Compound; Space group; System; Theory; Mean electron effective mass [m_e]
Sr₂OI₂; No. 72; -; PBE+D3; 0.31
lithium tetraselenophosphate; No. 121; -; TPSS; 1.09
pyrochlore bismuth stannate; -; -; rSCAN; 0.40
ZrTi₂GeO₈; No. 6; -; PBE+U; 1.96
Bi₂Sb₂S₃Te₃; No. 12; isolated sheet, 1 layer; optB88-vdW; 0.13
NaLaOSe; No. 160; -; RPBE; 0.49
yttrium bromide; No. 12; -; PBE+D3(BJ); 0.97
WMoSe₄; No. 51; isolated sheet, 2 layers; DFT (LDA); 0.62